With r2SCAN, we obtain for an O vacancy whose neighbors include 2 N in place of 2 O, near the interface of a-HfO2 on a-SiO2 (in the amorphous HfO2, 0.3 Å away from interface 1) (remark: one site in one model; a metastable level in HSE06; involves a charge at which two N have bonded as N2 or its anion; a nearby site is lower; a lower state of another sort isn't counted; includes a wider rearrangement of the stack; its depth differs with its charge; the same calculation in HSE06 missed its lab check) an ε(+3/+2) − E_VBM, a-HfO2 of 0.62 eV.